Calculated properties

* Si(110), with one H on each top Si atom, then modified (H replaced by F: 7.2 per nm²), recoil ejection of F from the surface, kick along the outward normal to the F atom, which has 1 F-Si bond to the surface and lies 0.03 Å below the highest atom, 1.25 nm² cell at 0 K, one trajectory after a recoil of 7.181 eV: r2SCAN molecular dynamics perpendicular kinetic energy E⊥ of F at 6.55 fs 5.69 eV, perpendicular kinetic energy E⊥ of F at 14.22 fs 3.77 eV, perpendicular kinetic energy E⊥ of F at 23.14 fs 2.36 eV, perpendicular kinetic energy E⊥ of F at 33.64 fs 1.49 eV, perpendicular kinetic energy E⊥ of F at 48.64 fs 0.93 eV, perpendicular kinetic energy E⊥ of F at 66.64 fs 0.66 eV